r²SCAN gives Ba3V2O8 (space group R-3m) (+1% uniaxial strain along [1-100], other dimensions held) an E$_{onset}$ (α = 10 μm⁻¹) of 4.333 eV, a reflectance at 589 nm of 12.83 %, an index of refraction at 589 nm of 2.116, a k at 589 nm of 0.000, an index of refraction at 193 nm of 2.126 and a k at 193 nm of 0.886.

HSE predicts that SrPbMgH$_{6}$ (space group P3m1) (+2.4% shear strain between [0001] and [1-100]) has an E$_{onset}$ (α = 10 μm⁻¹) of 3.618 eV, a reflectance at 589 nm of 19.79 %, an index of refraction at 589 nm of 2.603, a k at 589 nm of 0.000, an index of refraction at 193 nm of 1.553 and a k at 193 nm of 1.751.

GGA-PBEsol gives WO$_{3}$ (space group P6$_{3}$22) (remark: doubtful: two programs disagree under PBEsol) an E$_{onset}$ (α = 10 μm⁻¹) of 1.950 eV, a reflectance at 589 nm of 38.22 %, an index of refraction at 589 nm of 4.039 and a k at 193 nm of 0.734. In the lab, WO3 (P21/c) shows a refractive index of 2.3.

CAM-B3LYP predicts that Na4AlGaF10 (space group C2/m) has an E$_{onset}$ (α = 10 μm⁻¹) of 12.26 eV, a reflectance at 589 nm of 1.382 %, an index of refraction at 589 nm of 1.266, a k at 589 nm of 0.000, an index of refraction at 193 nm of 1.292 and a k at 193 nm of 0.000.

MS-PBEl predicts that tetragonal scheelite BiVO$_{4}$ has an E$_{onset}$ (α = 10 μm⁻¹) of 2.445 eV, a reflectance at 589 nm of 25.90 %, an index of refraction at 589 nm of 3.073, a k at 589 nm of 0.001, an index of refraction at 193 nm of 2.436 and a k at 193 nm of 2.028. Experiment gives BiVO4 (phase not stated) a refractive index of 2.45 (single crystal, at 670 nm, mean refractive index).

TASK predicts that TaReTe4 (space group Pmma) has an E$_{onset}$ (α = 10 μm⁻¹) of 1.175 eV, a reflectance at 589 nm of 38.44 %, an index of refraction at 589 nm of 4.032, a k at 589 nm of 0.935, an index of refraction at 193 nm of 1.682 and a k at 193 nm of 2.207.

r²SCAN gives Ag2 S1 Sn1 Te3 Zn1 (space group Cm) (ε_biax = +1% in the (001) plane) (remark: doubtful: so small a gap may close between the k-points) an E$_{onset}$ (α = 10 μm⁻¹) of 1.419 eV, a reflectance at 589 nm of 25.95 %, an index of refraction at 589 nm of 2.896, a k at 589 nm of 0.681, an index of refraction at 193 nm of 1.648 and a k at 193 nm of 1.997.

r²SCAN gives NaLi$_{2}$AcP$_{2}$ (space group P-3m1) (+1.6% uniaxial strain along [0001], other dimensions held) an E$_{onset}$ (α = 10 μm⁻¹) of 1.821 eV, a reflectance at 589 nm of 32.16 %, an index of refraction at 589 nm of 3.446, a k at 589 nm of 0.742, an index of refraction at 193 nm of 1.328 and a k at 193 nm of 2.404.